Simulation summary

Zr<sub>2</sub>SnPtS<sub>8</sub> in C2/c was studied in revPBE (remark: doubtful: it includes the strain energy of another functional's geometry), where its energy relative to the C2/m order with 67% unlike pairs equals -6.828 meV/atom.